At the r2SCAN level, an additional atom of rhodium in TaB2 in P6/mmm, #191 (on a B site, having kicked out the B atom) shows a magnetic moment on the Rh atom of 0 μB, a trace of the relaxation volume tensor of 24.2 Å^3 and a d_min(Rh-B) of 1.99 angstrom.

At the rev-vdW-DF2 level, the reaction MoCp(CO)2(NO)* → Mo(CO)2(NO)* + (Cp)* on Mo(321) precovered with 6.6 CO per nm² (periodic surface cell of 1.67 square nanometres) (remark: this method missed its lab check on clean surfaces' barriers; the layer rearranges into a higher form than its reference, and a lower one may exist; only an estimate, as no saddle converged; the clean surface's value is doubtful) shows an ETS(covered) − ETS(clean), both relative to the gas phase of 3.64 eV.

According to r2SCAN, interstitial cobalt in polar orthorhombic ZrO2 (remark: a lower state may be missing) has a number of unpaired electrons in the -3 charge state of 0.0.

According to PBEsol on HSE06 geometries, the zirconium-chlorine pair (Zr_Al–Cl_O) in alpha-Al2O3 in R-3c, #167 (charge 0, spin 1, about C1 symmetry, nucleus: Al with 5 O at 1.77 to 2.04 Å and 1 Cl at 2.11 Å, 4.0 Å from the atom with the most spin) (remark: the ground state is unsure) has a ²⁷Al CQ of -6.85 MHz and a net unpaired spin inside the atomic Voronoi polyhedron of 0.026 electrons.

At the PBEsol + Landauer transport level, B impurity at the bcc W Σ5 (210)[001] symmetric tilt GB (on W sites, solute coverage 1.11 atoms/nm²) (remark: the same calculation in r2SCAN missed its lab check on pure metals' clean boundaries; the solute changed the boundary's structure; the functionals differ widely on the added resistance; may not be converged) shows a ΔγGB (specific resistance change from the clean GB) of -0.12 fΩ m², an AR of 1.21 fΩ m², a mean electron reflection probability of 53.0 % and a G/A (Landauer) of 0.4390 ×10¹⁵ S/m².

According to optB88-vdW//rev-vdW-DF2, CH3C(CH3)NH adsorbed on the Al-terminated Ni2Al3(10-11) surface (remark: the same calculation in rev-vdW-DF2 missed its lab check) has a surface binding energy of the adsorbate, Eb (negative if bound) of -2.37 eV and an E_form (ref. CH4(g), NH3(g), H2(g)) of 0.71 eV.

At the HSE06 level, the sulfur-oxygen pair (S_C–O_C) in C in Fd-3m, #227 (lowest-energy configuration for each charge state) shows a relaxation volume of the defect with charge +1, electron chemical potential at the VBM of 11.3 Å^3, an Ω_rel for q = +1 with EF at the conduction-band minimum of 12.1 Å^3, a min. slope of formation energy vs. (001) biaxial tensile strain across orientational variants of the defect, q = +1, EF = VBM of -680 meV/%, a max. slope of formation energy vs. (001) biaxial tensile strain across orientational variants of the defect, q = +1, EF = VBM of -385 meV/%, a lowest slope of formation energy vs. tensile strain among defect orientations, uniaxial stress along [110], charge +1, Fermi level at the valence band maximum of -365 meV/% and a maximum strain derivative of the defect formation energy over orientations, uniaxial tension along [110], charge state +1, Fermi level at the VBM of -120 meV/%.

According to PBEsol on HSE06 geometries, the lithium-aluminum pair (Li_Ga–Al_Ga) in GaN (charge -1, spin 1/2, about C1 symmetry, nucleus: N with 4 Ga at 1.95 to 1.96 Å, 2.99 Å from the atom with the most spin, the lower in isotropic coupling's size of 2 such) has an isotropic part of the nitrogen-14 hyperfine tensor of 2.74 MHz, a ¹⁴N anisotropic hyperfine constant b (A∥ = a + 2b) of 2.68 MHz, a quadrupolar coupling constant CQ for nitrogen-14 of 0.22 MHz and a net unpaired spin inside the atomic Voronoi polyhedron of 0.050 electrons.

According to LAK ΔSCF on r2SCAN geometries, a Ga atom (with a share of the trapped electrons; neighbours O at 1.88, 2.01, 2.04 and 2.34 Å; nearest metal Ga at 2.64 Å; 1.67 Å from the defect) at an O vacancy (charge 0; the missing O was bonded to 3 Ga; nearest metals Ga at 1.7 Å, Ga at 1.7 Å, Ga at 2.1 Å, Ga at 3.1 Å and Ga at 3.2 Å) in amorphous-phase Ga2O3 (remark: not checked against measurements; a learned potential made the glass) has an EB(Ga 2p) − ⟨EB(Ga 2p, defect-free film)⟩ of -0.77 eV.

According to r2SCAN, interstitial scandium in Ta5N6 in P6_3/mcm, #193 (remark: not checked against measurements; the ideal crystal is unstable in this method) has an E_sol(Sc) vs. bulk Sc of -1.38 eV.

According to r2SCAN+rVV10, the etch step (*Ge)GeF3 + HCl(g) → *GeH + GeClF3(g) (HCl breaking the last Ge-Ge back bond; once the site has reacted with 2 F2) on Ge(111) with one F on each top Ge atom (in-plane supercell area: 1.25 nm2) (remark: this method missed its lab check on barriers; an adsorbed atom starts beneath the surface; other bonds change too) has a ΔE‡ relative to the adsorbed state of 2.09 eV, an ETS − E_separated reactants of 1.78 eV, an activation energy of the reverse reaction, measured from the adsorbed products of 1.41 eV and a highest overall barrier between any state and a later state, with the desorption step counted of 2.09 eV.

At the LAK ΔSCF on r2SCAN geometries level, the O atom (of those within 4 Å) whose 1s level changes most at an O vacancy holding one H (charge -1; with two electrons trapped on metals) in amorphous Ga-Zn oxide (Ga:Zn = 1:5) (remark: not checked against measurements; a learned potential made the glass; some sites may ionize in a larger cell; some sites aren't minima in HSE06; most sites are probably less stable than at charge +1) shows a 1σ width of the O 1s core-level shift (CLS) distribution for 25 sites of 0.49 eV.

At the PBEsol on r2SCAN geometries level, hafnium diffusion by exchange with a vacancy in ZrB2 in P6/mmm, #191 (Zr-site species + V_Zr pair, chemical-potential range cut off by elemental precipitation or spontaneous vacancies, stability against other compounds not imposed) (remark: the same calculation in r2SCAN missed its lab check; may not be converged with the cell's size; diffusion in real samples may be far faster) shows a diffusion activation energy at the equilibrium vacancy concentration under Zr-rich conditions of 12.01 eV and a diffusion activation energy at the equilibrium vacancy concentration under B-rich conditions of 8.77 eV.

According to G0W0@ωB97X-D3(BJ)//ωB97X-D3(BJ), gaseous GeO(OH) (name: hydroxooxogermanium) (remark: not checked against measurements) has a binding energy of occupied level 1 counted down from the HOMO, degenerate levels counted once of 10.8 eV, a binding energy of occupied level 2 counted down from the HOMO, degenerate levels counted once of 11.0 eV, a binding energy of occupied level 3 counted down from the HOMO, degenerate levels counted once of 11.4 eV, a binding energy of occupied level 4 counted down from the HOMO, degenerate levels counted once of 11.9 eV, a binding energy of occupied level 5 counted down from the HOMO, degenerate levels counted once of 12.1 eV and a binding energy of occupied level 6 counted down from the HOMO, degenerate levels counted once of 12.7 eV.

According to r2SCAN with a full core hole, the O atom (of those within 4 Å) whose 1s level changes most at an O vacancy (charge +2) in amorphous InGaZnO4 of low density (4.75 g/cm³) (remark: such values missed their lab check; a learned potential made the glass; some sites aren't minima in HSE06; some sites include a lasting rearrangement of the glass) has an O K-edge onset shift relative to the same atom without the defect, averaged over the 3 sites bonded to 3 In and 1 Zn of -0.59 eV, an O K-edge onset shift relative to the same atom without the defect, averaged over the 6 sites bonded to 1 In and 2 Ga of -0.49 eV, a mean change in the O K-edge absorption threshold of each atom on introducing the defect, over the 5 O atoms bonded to 1 In, 1 Ga and 1 Zn of 0.21 eV, a first-moment (centroid) shift ΔE of the O K-edge absorption versus the same atom in the defect-free host, mean for 36 sites of -0.08 eV, a first-moment (centroid) shift ΔE of the O K-edge absorption versus the same atom in the defect-free host, lowest of 36 sites of -0.57 eV and a shift in the center of gravity of the O K-edge absorption spectrum relative to the same atom in the defect-free structure, highest value among 36 sites of 0.42 eV.

At the HSE06 level, nitrogen vacancy near the Al2SiO5/GaN(0001) interface (0.8 Å deep in GaN from interface 2, the N-polar (000-1) face of GaN in contact with Al2SiO5, coordinated by 3 Ga and 1 Si) (remark: one site in one model; one charge is only metastable; this method missed its lab check) shows a thermodynamic charge transition level ε(-1/-2) referenced to the GaN valence band maximum of 4.21 eV, a distance below the GaN CBM of the Fermi level at which charge states -1 and -2 have equal formation energy of -1.00 eV, a Fermi level above the amorphous Al2SiO5 VBM at which charge states -1 and -2 have equal formation energy of 5.16 eV and a trap level (-1/-2) below EC of a-Al2SiO5 of 0.55 eV.

According to r2SCAN with half a core hole, an O atom (neighbours Zn at 1.90 Å (which has 4 O), Zn at 1.98 Å (4 O), Zn at 2.04 Å (4 O), Zn at 2.05 Å (5 O)) in amorphous In-Zn-O with In:Zn = 1:3 (no defects, quench #5, broadening = 1 eV, energy calibrated to expt. ZnO peak) (remark: not checked against measurements; a learned potential made the glass) has an oxygen K-edge photoabsorption cross section at peak 1 of 3 of 1.11 Mb, an O K-edge absorption cross section at the 2nd of 3 peaks of 0.71 Mb and an oxygen K-edge X-ray absorption cross section at peak 3 of 3 of 0.49 Mb.

According to r2SCAN+rVV10//rev-vdW-DF2, the reaction Cu(CH3N(CH2)CH2CH(CH3)O)(dmap)* → Cu(dmap)* + CH3N(CH2)CH2CH(CH3)O* on Al/Cu-terminated θ-CuAl2(101) (dmap: 1-dimethylamino-2-propoxide) (remark: this method puts whole depositions too far uphill; the surface itself rearranges) has a reaction energy at infinite separation of the adsorbed species of -1.24 eV.

At the HSE06 on r2SCAN geometries level, an O atom (bonded to 2 In, 1 Ga and 1 Zn at 1.94 to 2.18 Å) in amorphous indium gallium zinc oxide with an atomic ratio of In:Ga:Zn = 2:1:2 (undefected host, quenched structure no. 6) (remark: such values missed their lab check; a learned potential made the glass) shows a C_Q(¹⁷O) of -2.08 MHz.

According to r2SCAN, cleavage on the (111) plane of BeTe in F-43m (cut between atomic planes 2.45 Å apart, with Be outermost on one side and Te on the other) (remark: not checked against measurements) has a maximum traction under rigid separation of 13.2 GPa and an opening displacement at peak traction of 0.66 angstrom.

At the HSE06 on r2SCAN geometries level, an O atom (bonded to 3 In and 1 Ga at 1.99 to 2.16 Å) in amorphous In-Ga-O with In:Ga = 1:2 (undefected host, quenched structure no. 6) (remark: such values missed their lab check; a learned potential made the glass) shows a C_Q(¹⁷O) of 2.79 MHz.

At the rev-vdW-DF2 level, the reaction Ti(N(CH3)2)2Cl2* + H* → Ti(N(CH3)2)2Cl* + HCl* on Si/Ti-terminated C54-TiSi2(131) (axes a < b < c) (remark: a reactant or product has no intact minimum) shows a Ti-Cl bond length in the transition state (breaking bond) of 3.61 angstrom, a Cl-H bond length in the transition state (forming bond) of 1.47 angstrom, a transition-state imaginary-mode wavenumber with immobile slab atoms, sign dropped of 187 cm^-1, a total net Bader charge of the adsorbed species in the TS geometry of -0.36 e and a zero-point energy correction to the forward activation energy of -0.11 eV.

At the r2SCAN+rVV10 level, the reaction La-O + HCl → La-Cl + H-O of one molecule with one La-O bond in vitreous La2Hf2O7 (lowest among the bonds of this kind examined) (remark: this method missed its lab check on reaction energies; a learned potential made the glass; the search is unsure in glasses with a metal; the attacked bond doesn't fully break; the energy may include a settling of the glass) shows a ΔE_rxn (vs. free molecule + empty glass, negative = favourable) of -2.39 eV.

According to HSE06, a vacancy on the titanium sublattice in rutile (TiO2) (total magnetization (μB): 1 for q = -1, 0 for q = -2, metastable minimum for q = -2) (remark: one charge is never the lowest (negative U); depends on the cell's size) has a configuration coordinate displacement ΔQ for the -1/-2 transition of 3.43 amu^½ Å and a maximum ionic displacement between the -1 and -2 charge states of 0.22 angstrom.